We ran DFT (PBEsol) on a C interstitial adjacent to an Os vacancy defect in OsAl [#221] (remark: not checked against measurements) and found that its E_f − E_f,min for C sites, Os-rich limit bounded by zero native defect formation energy is 1.94 eV, its E_f − E_f,min for C sites, Al-rich limit bounded by zero native defect formation energy is 0.87 eV and its formation energy relative to the most stable C site, at the midpoint of the chemical potential range is 1.41 eV.
We ran RPBE on a C interstitial adjacent to a Rh vacancy defect in Rh₂Si [#62] (Rh vacancy at Wyckoff 4c, nearest Si neighbor at 2.39 Å) (remark: not checked against measurements) and found that its E_f − E_f,min for C sites, Rh-rich limit bounded by zero native defect formation energy is 2.99 eV, its E_f − E_f,min for C sites, Si-rich limit bounded by zero native defect formation energy is 0.28 eV and its formation energy relative to the most stable C site, at the midpoint of the chemical potential range is 1.04 eV.
When a C interstitial adjacent to a Lu vacancy defect in Al₃Lu [#221] is calculated with DFT (PBEsol) (remark: not checked against measurements), the E_f − E_f,min for C sites, Al-rich limit bounded by zero native defect formation energy is 0.25 eV, the E_f − E_f,min for C sites, Lu-rich limit bounded by zero native defect formation energy is 3.03 eV and the formation energy relative to the most stable C site, at the midpoint of the chemical potential range is 1.64 eV.